Computed values

## Hg$_{3}$S$_{2}$Se (No. 186)
rSCAN results
remark: doubtful: it includes the strain energy of another functional's geometry
heat of formation: -0.21 eV per atom